With r2SCAN, we obtain for In3B2P5 in R-3m a V/N of 20 Å3/atom.
With r2SCAN, we obtain for Au2 Ti1 Zn1 in P4/mmm (constrained to the TiAu2Al lattice) an electronic density of states near the Fermi level (within about 0.2 eV) of 0.501 states/eV per atom, a mean magnitude of the group velocity on the Fermi surface of 5.922 10⁵ m/s, a spin polarization near the Fermi level of 32.73 % and a maximum atom-resolved spin moment of 0.901 Bohr magnetons.
Calculations on Al1 F6 La1 in Fm-3m (uniaxial strain ε = +2% along [110]) with r2SCAN (remark: doubtful) yield a directionally averaged hole effective mass (harmonic mean) of 5.706 m_e.
With PBEsol+DMFT, we obtain for Co2 Cu3 Pd2 in Imm2 (uniaxial strain ε = -1% along [100]) a calculated energy band gap of 0.0 eV.
With HSE06, we obtain for SbGaO3 in Pm-3m a calculated lowest direct band-gap energy E_dir of 2.011 eV.
With r2SCAN, we obtain for In1 Ni2 Pd1 in P4/mmm a lattice constant a of 3.844 Å, a c lattice constant of 3.761 Å, a density ρ of 10.12 g cm⁻³, an average nearest-neighbour interatomic distance of 2.689 Å, a shortest In nearest-neighbour distance of 2.689 Å and a longest In bond length in the first coordination shell of 2.718 Å.
Calculations on MnAl2 in P4/mmm with SCAN yield an electronic density of states near the Fermi level (within about 0.2 eV) of 0.421 states/eV per atom, a mean magnitude of the group velocity on the Fermi surface of 5.382 10⁵ m/s, a spin polarization near the Fermi level of -15.37 % and a maximum atom-resolved spin moment of 2.181 Bohr magnetons.
Calculations on Rh10SnGe5 in Pm (-1.5% biaxial strain in the (001) plane) with r2SCAN yield a V/N of 14 Å3/atom.